DFT results

## tetragonal ZnSr2Ge2O7 [P-42_1m, no. 113], Ag_i defect
r2SCAN results
binding energy of one added Ag atom: -3.02 eV
volume that one added Ag atom takes up: 13.9 Å³
change of the cell's net moment with one Ag atom added: 0.00 μB

## ZrCuSiAs-type LaMnAsO [P4/nmm], interstitial Ag
r2SCAN results
binding energy of one added Ag atom: -3.38 eV
volume that one added Ag atom takes up: 27.1 Å³
change of the cell's net moment with one Ag atom added: 0.00 μB